We ran r²SCAN on HgSi2O4 (R-3m) and found that its minimum vertical separation between the two highest valence bands near the VBM is 3.00 eV and its minimum interband spacing to the next-higher band over near-edge electron states is 1.64 eV.